Simulation summary

## rhombohedral chromium diboride (R-3m, no. 166)
r²SCAN results
lattice constant a: 2.907 Å
lattice constant c: 19.11 Å
density: 5.245 g/cm³
mean distance to the nearest neighbour: 1.853 Å
shortest distance from Cr to its first shell of neighbours: 2.088 Å
longest distance from Cr to its first shell of neighbours: 2.220 Å
measured: CrB2 (P6/mmm): density = 5.22 g/cm³ (pycnometry)

## monoclinic Ni2AgAl5 (P2, no. 3)
r²SCAN results
lattice constant a: 4.642 Å
lattice constant b: 5.289 Å
lattice constant c: 4.732 Å
density: 5.363 g/cm³
mean distance to the nearest neighbour: 2.578 Å
β of the conventional cell: 106.3 °

## V2Re7 (P-3m1)
r²SCAN results
lattice constant a: 4.337 Å
lattice constant c: 7.959 Å
density: 18.00 g/cm³
mean distance to the nearest neighbour: 2.595 Å

## rhombohedral Cd3Zn5Se4Te4 (R3m, no. 160), -0.75% uniaxial strain along [0001]
r²SCAN results
lattice constant a: 4.284 Å
lattice constant c: 84.05 Å
density: 5.557 g/cm³
mean distance to the nearest neighbour: 2.570 Å
shortest distance from Te to its first shell of neighbours: 2.620 Å
longest distance from Te to its first shell of neighbours: 2.813 Å

## tetragonal ZrSiS4 (I4_1/amd, no. 141), at 2 GPa
HSE06 results
lattice constant a: 8.223 Å
lattice constant c: 7.304 Å
density: 3.329 g/cm³
mean distance to the nearest neighbour: 2.190 Å
shortest distance from S to its first shell of neighbours: 2.100 Å
longest distance from S to its first shell of neighbours: 2.100 Å

## monoclinic Ag2CuAu9 (C2/m, no. 12), +0.75% biaxial strain in the (100) plane
r²SCAN results
lattice constant a: 13.92 Å
lattice constant b: 5.858 Å
lattice constant c: 5.046 Å
density: 16.57 g/cm³
mean distance to the nearest neighbour: 2.830 Å
shortest distance from Ag to its first shell of neighbours: 2.875 Å

## monoclinic NiAl2 (C2/m, no. 12), +1.5% biaxial strain in the (100) plane
r²SCAN results
lattice constant a: 13.26 Å
lattice constant b: 2.821 Å
lattice constant c: 4.527 Å
density: 4.606 g/cm³
mean distance to the nearest neighbour: 2.471 Å
shortest distance from Ni to its first shell of neighbours: 2.439 Å

## Hf2Ge (I4/mcm), +1% uniaxial strain along [001]
r²SCAN results
lattice constant a: 6.583 Å
lattice constant c: 5.347 Å
density: 12.32 g/cm³
mean distance to the nearest neighbour: 2.774 Å
shortest distance from Ge to its first shell of neighbours: 2.674 Å
longest distance from Ge to its first shell of neighbours: 2.824 Å
measured: unstrained Hf2Ge (CuAl2 type, I4/mcm): a = 6.574, c = 5.361 Å

## tetragonal Ru2Co11NiZn2 (I4/mmm, no. 139), -2% biaxial strain in the (001) plane
PBEsol results
lattice constant a: 4.904 Å
lattice constant c: 14.36 Å
density: 10.00 g/cm³
mean distance to the nearest neighbour: 2.450 Å
shortest distance from Zn to its first shell of neighbours: 2.452 Å
longest distance from Zn to its first shell of neighbours: 2.508 Å

## Sb4S3 (R-3m)
r2SCAN+D3(BJ) results
lattice constant a: 4.016 Å
lattice constant c: 78.86 Å
density: 5.275 g/cm³
mean distance to the nearest neighbour: 2.759 Å
shortest distance from S to its first shell of neighbours: 2.677 Å
longest distance from S to its first shell of neighbours: 2.914 Å

## CaPdPO6 (P312), -2.4% biaxial strain in the (0001) plane
r²SCAN results
lattice constant a: 4.761 Å
lattice constant c: 5.101 Å
density: 4.536 g/cm³
mean distance to the nearest neighbour: 1.790 Å
shortest distance from P to its first shell of neighbours: 1.690 Å
longest distance from P to its first shell of neighbours: 1.690 Å

## monoclinic Sn5GeSi4 (Cm, no. 8)
r²SCAN results
lattice constant a: 14.09 Å
lattice constant b: 4.256 Å
lattice constant c: 10.45 Å
density: 4.734 g/cm³
mean distance to the nearest neighbour: 2.554 Å
β of the conventional cell: 119.4 °

## rhombohedral NiAuSn6 (R-3, no. 148)
r²SCAN results
lattice constant a: 6.406 Å
lattice constant c: 16.20 Å
density: 8.375 g/cm³
mean distance to the nearest neighbour: 2.569 Å

## tetragonal Cd4SSe2Te (P4/mmm, no. 123), at 1.5 GPa
r²SCAN results
lattice constant a: 4.047 Å
lattice constant c: 11.37 Å
density: 6.843 g/cm³
mean distance to the nearest neighbour: 2.735 Å
shortest distance from Te to its first shell of neighbours: 2.861 Å
longest distance from Te to its first shell of neighbours: 3.045 Å

## triclinic C18H10Cl2O2Se2 (P-1, no. 2), at 4 GPa
r2SCAN+D3(BJ) results
lattice constant a: 3.555 Å
lattice constant b: 8.425 Å
lattice constant c: 10.93 Å
density: 2.480 g/cm³
mean distance to the nearest neighbour: 1.271 Å
shortest distance from Cl to its first shell of neighbours: 1.729 Å

## tetragonal FeCuGa2 (P4/mmm, no. 123)
PBEsol results
lattice constant a: 3.937 Å
lattice constant c: 3.210 Å
density: 8.639 g/cm³
mean distance to the nearest neighbour: 2.540 Å
shortest distance from Fe to its first shell of neighbours: 2.540 Å
longest distance from Fe to its first shell of neighbours: 2.784 Å